Calculated properties

Formula  Case  Method  Remark  Quadrupole coupling C_Q of ¹¹⁵In [MHz]
amorphous InGaZnO4 (cooled at 270 K/ps)  In atom (bonded to 6 O at 2.08 to 2.35 Å), defect-free, quenched sample 2  HSE06 on r2SCAN geometries  such values missed their lab check, which had only other elements; a learned potential made the glass  124